Calculated properties

The reaction BuSH → SBu* + H* (by S-H scission, opening one of the surface's Si-N bonds; BuSH = butanethiol) on amorphous Si2N2O with 1.7 NH2, 3.4 OH and 3.4 NH per nm² (1.18 nm² cell, gas at 10 Pa) was studied in transition-state theory on rev-vdW-DF2//r²SCAN+rVV10 (remark: this method missed its lab check on sticking probabilities; its edge-sharing tetrahedra may be unusually reactive; one patch of a glass that a learned potential made; the product can fall back, so it assumes a further step that takes 1 s; the slab has a lower form; with estimated vibrations), where its base-10 logarithm of the per-site net rate in s⁻¹ at 150 °C, assuming no competing reactions equals -11.7, its base-10 logarithm of the per-site net rate in s⁻¹ at 250 °C, assuming no competing reactions equals -9.7, its base-10 logarithm of the per-site net rate in s⁻¹ at 350 °C, assuming no competing reactions equals -9.2 and its base-10 logarithm of the per-site net rate in s⁻¹ at 450 °C, assuming no competing reactions equals -9.9.